Computed values

## SrLaAsS (space group R3m), (11-20) surface, 8.6 Å film
PBEsol results
EA: 2.82 eV

## monoclinic RbVCl6(010) slab (space group C2/m), 13.8 Å film
r2SCAN results
EA: 6.43 eV

## orthorhombic Ca3InN3(001) slab (space group Cmcm), 5.0 Å film
r2SCAN+rVV10 results
EA: 2.91 eV

## monoclinic Be2ZnTe3(010) slab (space group Cc), 18.3 Å film
HSE06 results
EA: 3.12 eV